Simulation summary

When a neutral Ni vacancy (V$_{Ni}$) in Ir$_{3}$NiSi$_{2}$ in P-4m2 (24-atom supercell, elemental reference states) is calculated with r²SCAN-L (remark: doubtful: it includes the strain energy of another functional's geometry), the E$_{f}$ is 1.42 eV.
When neutral Cu_{i} in In4GaAlN6 in R3 (supercell size: 24 atoms, reference: pure elements) is calculated with DFT-r2SCAN, the E$_{f}$ is 3.72 eV.
When a neutral Ge vacancy (V$_{Ge}$) (5-fold site) in Ge$_{3}$Ir$_{4}$MgSr$_{2}$ in P-4m2 (30-atom supercell, elemental reference states) is calculated with DFT-PBEsol, the E$_{f}$ is 3.81 eV.
We ran DFT (LDA) on a neutral Sc vacancy (V$_{Sc}$) (site 1 of 4) in ordered YSc$_{2.5}$Ga$_{0.5}$N$_{4}$ in C222 (32-atom supercell, elemental reference states) (remark: doubtful: it includes the strain energy of another functional's geometry) and found that its E$_{f}$ is 8.87 eV.